Calculated properties

Calculations on a single Pd adatom on a monolayer of Pd adopting the in-plane lattice of Cu(111) with transition-state theory on RPBE (remark: not checked against measurements; the adatom is metastable, as it's lower once it enters or rearranges the surface; the added element's arrangement is assumed; the prefactor is assumed, and may be tenfold off; only a scale, as the barrier is under 3 kT) yield a rate per path of hopping in the easiest direction (25 °C) of 7e+11 s⁻¹, a rate per path of hopping in the easiest direction (100 °C) of 1.4e+12 s⁻¹, a rate per path of hopping in the easiest direction (250 °C) of 3.1e+12 s⁻¹ and a rate per path of hopping in the easiest direction (400 °C) of 5.3e+12 s⁻¹.